Calculated properties

ZnCoP2O7 in P-1 | r2SCAN+U | 44 component of the elastic stiffness tensor in Voigt notation 49.7 GPa | 55 component of the elastic stiffness tensor in Voigt notation 48.8 GPa | 66 component of the elastic stiffness tensor in Voigt notation 58.0 GPa | 14 component of the elastic stiffness tensor in Voigt notation 1.5 GPa | 15 component of the elastic stiffness tensor in Voigt notation 4.7 GPa | 16 component of the elastic stiffness tensor in Voigt notation 5.3 GPa
Dy(IO3)3·2H2O in #2 | r2SCAN+rVV10 | 24 component of the elastic stiffness tensor in Voigt notation 3.5 GPa | 25 component of the elastic stiffness tensor in Voigt notation 1.0 GPa | 26 component of the elastic stiffness tensor in Voigt notation 3.0 GPa | 34 component of the elastic stiffness tensor in Voigt notation -8.8 GPa | 35 component of the elastic stiffness tensor in Voigt notation 5.5 GPa | 36 component of the elastic stiffness tensor in Voigt notation -4.2 GPa
Sr-Ca-Rh compound SrCa6Rh in #15 | r2SCAN | 11 component of the elastic stiffness tensor in Voigt notation 35.2 GPa | 12 component of the elastic stiffness tensor in Voigt notation 7.0 GPa | 13 component of the elastic stiffness tensor in Voigt notation 9.6 GPa | 22 component of the elastic stiffness tensor in Voigt notation 32.5 GPa | 23 component of the elastic stiffness tensor in Voigt notation 10.4 GPa | 33 component of the elastic stiffness tensor in Voigt notation 30.6 GPa
titanium iron phosphide (Ti3Fe5P4) in #6 | r2SCAN | 46 component of the elastic stiffness tensor in Voigt notation -2.6 GPa
ZnSb2F8 in C2/m | r2SCAN+rVV10 (remark: elastically unstable) | 44 component of the elastic stiffness tensor in Voigt notation 15.9 GPa | 55 component of the elastic stiffness tensor in Voigt notation 30.6 GPa | 66 component of the elastic stiffness tensor in Voigt notation 7.3 GPa | 15 component of the elastic stiffness tensor in Voigt notation 0.6 GPa | 25 component of the elastic stiffness tensor in Voigt notation 18.4 GPa | 35 component of the elastic stiffness tensor in Voigt notation 8.6 GPa
Ti-Ru-Rh compound Ti6Ru5Rh in #71 | r2SCAN | 44 component of the elastic stiffness tensor in Voigt notation 91.4 GPa | 55 component of the elastic stiffness tensor in Voigt notation 154 GPa | 66 component of the elastic stiffness tensor in Voigt notation 91.5 GPa
yttrium gold silicide (YAu2Si) in #62 | r2SCAN | 11 component of the elastic stiffness tensor in Voigt notation 172 GPa | 12 component of the elastic stiffness tensor in Voigt notation 98.6 GPa | 13 component of the elastic stiffness tensor in Voigt notation 88.3 GPa | 22 component of the elastic stiffness tensor in Voigt notation 190 GPa | 23 component of the elastic stiffness tensor in Voigt notation 79.5 GPa | 33 component of the elastic stiffness tensor in Voigt notation 197 GPa
Zr-Co-Au compound Zr4CoAu in #124 | r2SCAN | 11 component of the elastic stiffness tensor in Voigt notation 164 GPa | 12 component of the elastic stiffness tensor in Voigt notation 134 GPa | 13 component of the elastic stiffness tensor in Voigt notation 87.1 GPa | 33 component of the elastic stiffness tensor in Voigt notation 168 GPa | 44 component of the elastic stiffness tensor in Voigt notation 33.9 GPa | 66 component of the elastic stiffness tensor in Voigt notation 12.9 GPa
Cu2HfIn2Pd2Zr in #115 | r2SCAN | 11 component of the elastic stiffness tensor in Voigt notation 226 GPa | 12 component of the elastic stiffness tensor in Voigt notation 75.4 GPa | 13 component of the elastic stiffness tensor in Voigt notation 132 GPa | 33 component of the elastic stiffness tensor in Voigt notation 166 GPa | 44 component of the elastic stiffness tensor in Voigt notation 75.6 GPa | 66 component of the elastic stiffness tensor in Voigt notation 19.4 GPa
dizinc titanate in #227 | r2SCAN | 11 component of the elastic stiffness tensor in Voigt notation 245 GPa | 12 component of the elastic stiffness tensor in Voigt notation 155 GPa | 44 component of the elastic stiffness tensor in Voigt notation 80.9 GPa
La3Mg2Pd2Si4 in Immm | r2SCAN | 44 component of the elastic stiffness tensor in Voigt notation 45.3 GPa | 55 component of the elastic stiffness tensor in Voigt notation 42.1 GPa | 66 component of the elastic stiffness tensor in Voigt notation 43.8 GPa
sodium chromium oxide (NaCr3O8) in #12 | r2SCAN+U | 44 component of the elastic stiffness tensor in Voigt notation 39.6 GPa | 55 component of the elastic stiffness tensor in Voigt notation 21.0 GPa | 66 component of the elastic stiffness tensor in Voigt notation 35.5 GPa | 15 component of the elastic stiffness tensor in Voigt notation 11.1 GPa | 25 component of the elastic stiffness tensor in Voigt notation 5.3 GPa | 35 component of the elastic stiffness tensor in Voigt notation 1.6 GPa
Ca8RhAg2 in C2/m | r2SCAN | 11 component of the elastic stiffness tensor in Voigt notation 27.3 GPa | 12 component of the elastic stiffness tensor in Voigt notation 22.2 GPa | 13 component of the elastic stiffness tensor in Voigt notation 18.5 GPa | 22 component of the elastic stiffness tensor in Voigt notation 36.2 GPa | 23 component of the elastic stiffness tensor in Voigt notation 18.2 GPa | 33 component of the elastic stiffness tensor in Voigt notation 28.2 GPa
Ba4Pt3 in I-43d | r2SCAN | 11 component of the elastic stiffness tensor in Voigt notation 64.3 GPa | 12 component of the elastic stiffness tensor in Voigt notation 21.3 GPa | 44 component of the elastic stiffness tensor in Voigt notation 10.2 GPa
tungsten iron phosphide (WFeP2) in #194 | r2SCAN | 11 component of the elastic stiffness tensor in Voigt notation 331 GPa | 12 component of the elastic stiffness tensor in Voigt notation 99.0 GPa | 13 component of the elastic stiffness tensor in Voigt notation 129 GPa | 33 component of the elastic stiffness tensor in Voigt notation 381 GPa | 44 component of the elastic stiffness tensor in Voigt notation 179 GPa
Y-Hf-Cu compound YHfCu4 in #123 | r2SCAN | 11 component of the elastic stiffness tensor in Voigt notation 140 GPa | 12 component of the elastic stiffness tensor in Voigt notation 101 GPa | 13 component of the elastic stiffness tensor in Voigt notation 91.3 GPa | 33 component of the elastic stiffness tensor in Voigt notation 179 GPa | 44 component of the elastic stiffness tensor in Voigt notation 45.0 GPa | 66 component of the elastic stiffness tensor in Voigt notation 90.3 GPa
strontium zinc bismuth phosphide (Sr2ZnBiP) in #11 | r2SCAN+rVV10 | 11 component of the elastic stiffness tensor in Voigt notation 55.8 GPa | 12 component of the elastic stiffness tensor in Voigt notation 20.5 GPa | 13 component of the elastic stiffness tensor in Voigt notation 22.0 GPa | 22 component of the elastic stiffness tensor in Voigt notation 95.7 GPa | 23 component of the elastic stiffness tensor in Voigt notation 21.5 GPa | 33 component of the elastic stiffness tensor in Voigt notation 58.1 GPa
T-gadolinium orthotantalate | r2SCAN (remark: elastically unstable) | 16 component of the elastic stiffness tensor in Voigt notation -67.2 GPa
strontium niobium selenide (SrNb5Se8) in #12 | r2SCAN | 46 component of the elastic stiffness tensor in Voigt notation 11.9 GPa
MoSb2Se in P21/c | r2SCAN | 44 component of the elastic stiffness tensor in Voigt notation 21.2 GPa | 55 component of the elastic stiffness tensor in Voigt notation 19.0 GPa | 66 component of the elastic stiffness tensor in Voigt notation 45.3 GPa | 15 component of the elastic stiffness tensor in Voigt notation -4.1 GPa | 25 component of the elastic stiffness tensor in Voigt notation -4.7 GPa | 35 component of the elastic stiffness tensor in Voigt notation -2.6 GPa
strontium gallium germanide (Sr4Ga3Ge) in #25 | r2SCAN | 11 component of the elastic stiffness tensor in Voigt notation 78.1 GPa | 12 component of the elastic stiffness tensor in Voigt notation 15.8 GPa | 13 component of the elastic stiffness tensor in Voigt notation 20.0 GPa | 22 component of the elastic stiffness tensor in Voigt notation 55.0 GPa | 23 component of the elastic stiffness tensor in Voigt notation 28.4 GPa | 33 component of the elastic stiffness tensor in Voigt notation 49.6 GPa
Ge2Na2O7Zr in #2 | r2SCAN | 45 component of the elastic stiffness tensor in Voigt notation 5.5 GPa | 46 component of the elastic stiffness tensor in Voigt notation 17.7 GPa | 56 component of the elastic stiffness tensor in Voigt notation -10.0 GPa
C12H13BrO2 in #5 | r2SCAN+rVV10 | 46 component of the elastic stiffness tensor in Voigt notation 1.4 GPa
H6I2MgN2 in #12 | r2SCAN+rVV10 | 11 component of the elastic stiffness tensor in Voigt notation 24.7 GPa | 12 component of the elastic stiffness tensor in Voigt notation 12.6 GPa | 13 component of the elastic stiffness tensor in Voigt notation 9.7 GPa | 22 component of the elastic stiffness tensor in Voigt notation 23.7 GPa | 23 component of the elastic stiffness tensor in Voigt notation 9.8 GPa | 33 component of the elastic stiffness tensor in Voigt notation 38.1 GPa